DFT results

Crystal & Case & Method & Remark & (+1/-1) charge transition level above the a-In$_{2}$O$_{3}$ VBM [eV] \\
\hline
interstitial H atom in the vicinity of the a-HfO$_{2}$/a-In$_{2}$O$_{3}$ interface & 1.7 Å from interface 2 in a-In$_{2}$O$_{3}$, bonded to 1 O for q = +1 and to 2 In for q = -1 & DFT (r2SCAN) & one site in one model; one charge is only metastable; the same calculation in HSE06 missed its lab check & 3.06 \\